Task: estimate the DFT (PBEsol) result for Bi_Ge in a sheet of GeTiO₃ (1 in 6).
Answer: net spin moment of the cell 1 μB and largest spin moment on one atom 0.112 μB

Task: estimate the DFT (PBEsol) result for Mg₂SiGeN₄ in Pc, #7.
Answer: density 3.806 g/cm³, mean distance to the nearest neighbour 1.843 Å, lattice constant a 5.086 Å, lattice constant b 5.387 Å, lattice constant c 8.275 Å and β of the conventional cell 127.8 °

Task: estimate the DFT (PBE) result for rock-salt indium arsenide in Fm-3m, #225.
Answer: formation energy -0.05 eV per atom
Experiment gives InAs (F-43m) a formation enthalpy of -58.6 kJ/mol (298 K).

Task: estimate the HSE06@PBE result for SnGeSi6O16 in C2/m.
Answer: computed band gap 5.65 eV